Computed values

According to SevenNet-0 (machine-learned potential), intermetallic SrYGa4 (I-4m2) has a bulk modulus of 52 GPa.
At the MACE-MPA-0 (machine-learned potential) level, Al4NPSb2 (Pm) shows a bulk modulus of 70 GPa.
According to MACE-MPA-0 (machine-learned potential), MgSnCl6 (magnesium tin chloride) (R-3) has a bulk modulus of 14 GPa.
At the DFT (PBEsol) level, Sc2SbS (R-3m) shows a bulk modulus of 88 GPa.
According to DFT (PBEsol), Cs2H6GeO6 (R-3) has a bulk modulus of 21 GPa.
According to PET-OMat-S (machine-learned potential), intermetallic Sc2IrNi3 (R-3m) has a bulk modulus of 156 GPa.
At the SevenNet-l3i5 (machine-learned potential) level, TiAgCl6 (titanium silver chloride) (P-1) shows a bulk modulus of 7 GPa.
According to PET-OMAD-S (machine-learned potential), In6GaAlAs8 (indium gallium aluminum arsenide) (R3m) has a bulk modulus of 55 GPa.
At the DFT (PBEsol) level, LaScTe (lanthanum scandium telluride) (P4/nmm) shows a bulk modulus of 69 GPa.
At the PET-MAD-S 1.6 (machine-learned potential) level, Zr2MoPd (P4/mmm) shows a bulk modulus of 120 GPa.
According to MACE-MPA-0 (machine-learned potential), Ca2OS (R-3m) has a bulk modulus of 79 GPa.
At the PET-MAD-S 1.6 (machine-learned potential) level, SnGeSi2O8 (Cmm2) shows a bulk modulus of 252 GPa.